Simulation summary

Crystal  Symmetry  Method  Volume [Å³ per atom]
O6 Ra2 Ta1 Tl1  Fm-3m  r2SCAN-L  15.6